At the HISS level, O interstitial near the amorphous HfO2/amorphous InGa3Zn2O8 interface (located 0.1 Å inside the amorphous HfO2 layer from interface 2, coordinated by 1 In + 2 O at charge +2 and by 2 Ga + 1 In + 1 Zn at charge -2) (remark: one site in one model; a metastable level in HSE06; the defect moves or rebonds away from this site; the same calculation in HSE06 missed its lab check) shows a -1/-2 trap level above the valence band edge of amorphous InGa3Zn2O8 of 2.01 eV.